Compound; System; Functional; Shortest silicon-silicon bond from adsorbate to surface [Å]; Si-H bond length of the adsorbed species [Å]; Si-Cl bond length of the adsorbed species [Å]
SiHCl* on Co/Si-terminated CoSi(100) with Si* preadsorbed at 13.7 nm⁻²; 1.17 nm² surface supercell; rev-vdW-DF2; 2.37; 1.50; 2.10